Calculated properties

La₂RuLi₃ (space group R3̄m, No. 166) / SevenNet-0 (machine-learned potential) / energy of formation -0.09 eV/atom
SrZn₃O₄ (space group Pm3̄m, No. 221) / MACE-MPA-0 (machine-learned potential) / energy of formation -1.55 eV/atom
In₂GaBSb₂P₂ (space group Pmm2, No. 25) / r2SCAN+SOC / energy of formation 0.00 eV/atom
K₃H₂F (space group I4/mmm, No. 139) / r²SCAN / energy of formation -1.16 eV/atom
LaMg6Al2 (space group P4/mmm) / SCAN / energy of formation -0.16 eV/atom
Pb2Hg2SeTe3 (space group R-3m) / HSE (remark: doubtful: it includes the strain energy of another functional's geometry) / energy of formation -0.24 eV/atom
ordered Sc₀.₈₇₅Ga₀.₁₂₅N (space group Cmmm, No. 65) / DFT-LDA (remark: doubtful: it includes the strain energy of another functional's geometry) / energy of formation -2.03 eV/atom
Pb₃HgSnTe₅ (space group R3m, No. 160) / PET-OMAD-S (machine-learned potential) / energy of formation -0.28 eV/atom